Crystal & Space group & System & Theory & Remark & Result \\
\hline
Ti3SiC2 & P63/mmc & Rh on Si's site & PBEsol on r2SCAN geometries & not checked against measurements & solution energy of Rh relative to bulk Rh and bulk Si 0.79 eV \\
gaseous BF3(thf) & - & name: trifluoro(tetrahydrofuran)boron & G0W0@ωB97X-D3(BJ)//ωB97X-D3(BJ) & - & BE of occupied level 1 (levels counted from the highest, degeneracies grouped) 12.1 eV; BE of occupied level 2 (levels counted from the highest, degeneracies grouped) 13.4 eV; BE of occupied level 3 (levels counted from the highest, degeneracies grouped) 13.7 eV; BE of occupied level 4 (levels counted from the highest, degeneracies grouped) 13.7 eV; BE of occupied level 5 (levels counted from the highest, degeneracies grouped) 14.3 eV; BE of occupied level 6 (levels counted from the highest, degeneracies grouped) 14.3 eV \\
aqueous-phase reaction Ge(OH)3-OGe(OH)3 + H2C2O4 breaking the Ge-O bond (cluster model of GeO2) & - & explicit solvation by 3 further H2O, 1 mol dm⁻³ etchant, by an associative mechanism & ωB97M-V/SMD//B3LYP-D4 & this method missed its lab check & contribution of the gas-phase electronic energy to Δ‡G at T = 25 °C -21.2 kJ mol⁻¹; solvation part of ΔG_act (continuum model, T = 25 °C) -10.2 kJ mol⁻¹; ΔZPE term of the free-energy barrier ΔG‡ at 25 °C 17.1 kJ mol⁻¹; thermal enthalpy part of the Gibbs energy barrier at 25 °C -8.0 kJ mol⁻¹; contribution of the entropy of activation to ΔG‡ at 25 °C (−TΔS‡) 76.3 kJ mol⁻¹ \\
amorphous indium gallium oxide with an atomic In:Ga ratio of 1:1 & - & Ga atom (bonded to 5 O at 1.85 to 2.06 Å), quenched, defect-free, sample ID 8 & DFT (r2SCAN) & such values missed their lab check; a learned potential made the glass & ⁷¹Ga NMR quadrupolar coupling parameter C_Q 10.1 MHz; quadrupolar asymmetry parameter η_Q 0.80 \\
loss of CO from adsorbed Rh(acac)(CO), giving Rh(acac)* and CO*, on Rh(100) & - & acac: acetylacetonate & optB88-vdW//rev-vdW-DF2 & the same calculation in rev-vdW-DF2 missed its lab check & activation energy from the adsorbed reactant 0.47 eV \\
Al2SbAs & P-4m2, #115 & Pd atom occupying an Al lattice site, alloy with an ordered atomic arrangement & r2SCAN+rVV10 & the spin is unsure & number of unpaired electrons in the +1 charge state 0.0; number of unpaired electrons in the 0 charge state 1; m_loc(Pd), q = 0, PAW-sphere projection 0.31 Bohr magnetons \\
monolayer SnGeSeTe in the SnS structure (Ge, Te above, Sn, Se below) & - & in a form that is relaxed from a start with the two planes slid opposite ways, and the metals close together between the chalcogens, on the polar form's lattice & DFT-PBEsol & not checked against measurements & relative energy E_rel with the polar configuration as reference 217.01 meV per 4-atom cell \\
first-order saddle point along the gas-phase oxidative-addition pathway from RuCl4 + H2O to RuH(OH)Cl4 & - & S = 1 pathway & ωB97X-D3(BJ) & spin-contaminated & breaking oxygen–hydrogen bond distance 2.00 Å; order of the breaking oxygen-hydrogen bond from Mayer analysis 0.00; distance between the Ru and O atoms of the bond being made 2.07 Å; Mayer bond order (MBO) of the Ru–O bond being formed 0.73; distance between the Ru and H atoms of the bond being made 1.55 Å; Mayer bond order (MBO) of the Ru–H bond being formed 0.83 \\
2H-aluminium nitride & - & Sn atom occupying an Al lattice site, charge 0, spin 1/2, about Cs symmetry, nucleus: Al with 4 N at 1.89 to 1.90 Å, 5.22 Å from the atom with the most spin & DD-PBE0 on HSE06 geometries & this charge is never the stable one & quadrupole coupling constant C_Q(²⁷Al) 1.82 MHz; local spin population from Voronoi analysis 0.003 electrons \\
isolated Fe adatom at the B-type step (triangular microfacet) on Ru(0001) & - & - & r2SCAN+rVV10 & this method missed its lab check on barriers; the program warned about an electronic state; the slab's magnetism may be an artefact & terrace hopping barrier, upper terrace 0.244 eV; energy barrier for hops parallel to the step, at its lower edge 0.571 eV; E_hop for descent over the step (from the upper edge) 0.792 eV; E_ES (hopping), descent saddle relative to terrace saddle 0.702 eV; interlayer diffusion barrier by the exchange (push-out) mechanism, from the upper step edge 0.785 eV; Ehrlich–Schwöbel barrier via atomic exchange (saddle-point energy at the step minus that on the terrace) 0.695 eV \\
hafnium zirconate & Pc, #7 & complex of a W atom occupying a Hf lattice site and an Y atom occupying a Hf lattice site, polar orthorhombic phase, Hf and Zr in alternate (001) planes, charge 0, spin 1/2, about C1 symmetry, nucleus: Zr with 7 O at 2.03 to 2.27 Å, 3.49 Å from the atom with the most spin & hybrid DFT (HSE06) & hardly checked against measurements for such a metal; the isotropic part is numerically unsure by about 3 MHz; the isotropic part lacks core polarization & ⁹¹Zr isotropic hyperfine coupling constant -8.00 MHz \\
a Si vacancy with added 4 H near the interface of HfO2 on Si(001) & - & 3.1 Å into the Si from interface 1, the upper (001) face of Si against HfO2 & DFT (r2SCAN) & one site in one model; includes a wider rearrangement of the stack; not checked against measurements & binding energy (positive if bound) relative to 4 separate atoms of interstitial H 7.9 Å into the Si (Fermi level at the CBM of Si) 8.22 eV \\
amorphous Al2O3 capped with amorphous HfO2 & - & O atom (bonded to 3 Al at 1.72 to 1.83 Å; 2.3 Å from the defect's centre; 2.6 Å into the amorphous Al2O3 from the interface) at an O vacancy (charge 0; 4.2 Å into the amorphous Al2O3 from the interface) in a stack & hybrid DFT (HSE06) & one small model of the interface & IAO partial charge on O in the ground state -0.91 e \\
wurtzite gallium mononitride & P6_3mc, #186 & complex of a S atom occupying a N lattice site and a Ga vacancy, charge +1, spin 3/2, about C3v symmetry, nucleus: N with 3 Ga at 1.93 to 1.94 Å, with the most spin, mean of 3 alike & r2SCAN on HSE06 geometries & the ground state is unsure; in a test radical the isotropic part was over 25% off the all-electron value & isotropic ¹⁴N hfcc 20.5 MHz; nitrogen-14 anisotropic hyperfine parameter (A∥ − a)/2 12.7 MHz \\
interstitial molecular H2 in amorphous In-Ga-Zn-O with In:Ga:Zn of 4:1:1 & - & mean of void-adjacent sites & HISS + transition-state theory with r2SCAN prefactors & a learned potential made the glass; not checked against measurements & log10 rate of the lowest-barrier H2 diffusion hop, in s⁻¹, charge state 0, T = 100 °C -0.4 \\
m-hafnium(IV) oxide & - & complex of a Sn atom occupying a Hf lattice site and a W atom occupying a Hf lattice site, charge -2, spin 1, about C1 symmetry, nucleus: Hf with 7 O at 2.04 to 2.24 Å, 3.39 Å from the atom with the most spin & r2SCAN on HSE06 geometries & hardly checked against measurements for such a metal; the isotropic part lacks core polarization & isotropic component of the ¹⁷⁷Hf hyperfine tensor 8.80 MHz; ¹⁷⁷Hf anisotropic hyperfine parameter b (A∥ = a + 2b) 0.22 MHz \\